La4PbGeI4 (C2/m) | vdW-DF-C09 | volume 38 A^3/atom